In12Ga7Sn [R-3, no. 148]; r2SCAN meta-GGA; ρλ figure of merit along the worst transport axis 12.9 ×10⁻¹⁶ Ω m²
CaNpVO6 [P21/c, no. 14]; r²SCAN+U; shortest V–O bond length 1.70 angstrom; shortest Np–O bond length 1.88 angstrom; shortest Ca–O bond length 2.34 angstrom
HgSnBi2 [R-3m, no. 166]; r²SCAN+rVV10; colour parameter L* 95; redness (a*) 0.00; CIELAB yellow-blue coordinate b* 0.00; CIELAB chroma 0.00
Na2TiGeS5 [Cmc21, no. 36]; r²SCAN shifted to the HSE06 gap; long-wavelength index of refraction 2.42; high-frequency relative permittivity 5.83; refractive index at 589 nm 2.65; long-wavelength refractive-index anisotropy 0.131; birefringence Δn at 589 nm 0.251; photon energy at which the direct absorption coefficient reaches 1 μm⁻¹ 2.57 eV
KCa7Si3O12F3 [P31c, no. 159]; r2SCAN meta-GGA; modulus of rigidity (G) 53.6 GPa; Young's modulus 135 GPa; transverse contraction ratio 0.26; mass density 3.25 g/cm³; bulk modulus B 92.1 GPa; universal anisotropy factor AU 0.05
Fe5Pt [P4/mmm, no. 123]; r2SCAN meta-GGA; abs(m_spin) on Pt (SOC) 0.56 μ_B; total spin magnetic moment with spin-orbit coupling 14.72 μB per formula unit
FeNi3 [Pmmm, no. 47]; r2SCAN meta-GGA; nearest-neighbour Ni–Ni distance 2.43 angstrom; nearest-neighbour Fe–Fe distance 2.48 angstrom
Lu5Ge3C [P63/mcm, no. 193]; r2SCAN meta-GGA; interband contribution to ε2 at 0.5 eV 26; interband contribution to ε2 at 0.75 eV 18; interband contribution to ε2 at 1 eV 19; interband contribution to ε2 at 1.25 eV 28; interband contribution to ε2 at 1.5 eV 21; interband contribution to ε2 at 2 eV 13
La2AuAl6Ge4 [R-3m]; r2SCAN meta-GGA; Fermi-level density of states 0.25 per eV per atom
RbK2Ag3Bi2 [R-3m]; r²SCAN+rVV10 shifted to the HSE06 gap; long-wavelength index of refraction 3.11; high-frequency relative permittivity 9.66; refractive index at 589 nm 4.97; long-wavelength refractive-index anisotropy 0.214; birefringence Δn at 589 nm 1.896; photon energy at which the direct absorption coefficient reaches 1 μm⁻¹ 1.51 eV
Mg4Zn3 [I4/mmm, no. 139]; r2SCAN meta-GGA; colour parameter L* 94; redness (a*) 0.00; CIELAB yellow-blue coordinate b* -1; CIELAB chroma 1
ScMo5 [Cmmm]; r2SCAN meta-GGA; reflectance at 450 nm 60 %; reflectance at 550 nm 61 %; reflectance at 633 nm 63 %; reflectance at 650 nm 64 %
Sr2MgAu2 [C2/m, no. 12]; r2SCAN meta-GGA; Sr 4d PDOS at EF (states/eV/Sr atom) 0.63; Au 5d PDOS at EF (states/eV/Au atom) 0.040
CaScMg4 [C2/m, no. 12]; r2SCAN meta-GGA; average Bader volume of Ca 17.3 Å³; average Bader volume of Sc 20.2 Å³; average Bader volume of Mg 28.8 Å³
Cs3Er(PO4)2 [P-3m1, no. 164]; r²SCAN shifted to the HSE06 gap; ordinary refractive index at 589 nm 1.70; refractive index for 589 nm light polarised parallel to the c-axis 1.68
Ag2MgGeS4 [Pmn21, no. 31]; r2SCAN meta-GGA; B/G 3.53; longitudinal speed of sound 4.42 km/s; shear sound velocity 2.01 km/s; average speed of sound 2.26 km/s; ΘD 239 K; minimum phonon thermal conductivity 0.59 W m-1 K-1
Li2LaNpO2Te2 [P4mm, no. 99]; r²SCAN shifted to the HSE06 gap; theoretical energy difference ΔE (absorption onset minus band gap) 0.05 eV; photon energy at which the direct absorption coefficient reaches 10 μm⁻¹ 3.17 eV; α at 589 nm (direct transitions only) 0.00 per μm; limiting efficiency of a 0.5-micrometre-thick solar cell based on the direct absorption spectrum 13.2 %
KCeP4O12 [P21, no. 4]; r²SCAN+U; theoretical minimum direct band gap 2.09 eV
Sr3IrGe3 [Cmcm, no. 63]; r2SCAN meta-GGA; Fermi-level density of states 0.45 per eV per atom
LaAg2Zn2 [I4/mmm, no. 139]; r2SCAN meta-GGA; occupation n_3d per Zn atom 10; normalized first moment of the occupied Zn 3d projected density of states about EF -7.47 eV
MnHfV2O6 [P1, no. 1]; r²SCAN+U shifted to the HSE06 gap; refractive index at 589 nm in a direction 53° from the b axis 2.22; refractive index at 589 nm in a direction 8° from the a axis 2.31; principal index of refraction at λ = 589 nm with vibration direction 44° from c 2.43
Ni3Mn2V(PO4)6 [R3, no. 146]; r²SCAN+U; mass density 3.53 g/cm³
Ag3PS4 [P-43n]; r2SCAN meta-GGA; occupation n_4d per Ag atom 9.9; centroid of the occupied Ag 4d PDOS (E_VBM = 0) -3.64 eV; occupation n_3p per P atom 2.8; occupation n_3p per S atom 4.7; centroid of the occupied S 3p PDOS (E_VBM = 0) -3.81 eV
HoRu3B2 [P6/mmm, no. 191]; r2SCAN meta-GGA; reflectance at 450 nm 44 %; reflectance at 550 nm 44 %; reflectance at 633 nm 62 %; reflectance at 650 nm 64 %
NiMnSbO6 [P-31c, no. 163]; r²SCAN+U; occupation n_5p per Sb atom 1.0; normalized first moment of the occupied Sb 5p projected density of states about EF -4.98 eV; occupation n_2p per O atom 4.9; normalized first moment of the occupied O 2p projected density of states about EF -3.03 eV
Eu5In2Sb6 [Pbam]; r²SCAN+rVV10; average Bader volume of Eu 22.0 Å³; average Bader volume of In 25.5 Å³; average Bader volume of Sb 41.5 Å³
MgNi2RuC [P4/mmm, no. 123]; r2SCAN meta-GGA; Ni 3d PDOS at EF (states/eV/Ni atom) 0.19; Ru 4d PDOS at EF (states/eV/Ru atom) 0.13; C 2p PDOS at EF (states/eV/C atom) 0.053
Y4AlSe3 [Pm-3m, no. 221]; r2SCAN meta-GGA; average Y Bader charge 1.62 e; average Al Bader charge -1.69 e; average Se Bader charge -1.59 e
Sr3Si4 [P42/mnm, no. 136]; r2SCAN meta-GGA; first-order pressure coefficient of the electronic gap -30.7 meV/GPa; theoretical volumetric deformation potential of the energy gap 1.27 eV; theoretical direct band gap deformation potential ∂Eg,dir/∂ln V 2.34 eV; bulk modulus B 41.4 GPa
CaAgZnF6 [P42nm, no. 102]; HSE06 hybrid DFT; theoretical minimum direct band gap 2.48 eV
Ba7Ga4Sb9 [Pmmn, no. 59]; r²SCAN+rVV10; Fermi-level density of states 0.028 per eV per atom
AgZn [Cm, no. 8]; r2SCAN meta-GGA; ħω_p (intraband, unscreened) 7.74 eV; lowest unscreened intraband plasma energy over electric-field directions 6.93 eV; −Re(ε)/Im(ε) at a wavelength of 633 nm 1.1; percentage of solar radiation absorbed by an opaque slab 21 %; light transmittance τv of a 10 nm layer 25 %; hyperbolic spectral bandwidth Δ(ħω) 0.00 eV